Calculated properties

At the DFT (r2SCAN) level, Ge substituting for C (site 4 of 6) in Zr2Ta2AlC3 (P3m1) (1 in 24) shows an average DOS within approximately ±0.4 eV of the Fermi level of 0.326 states/eV per atom.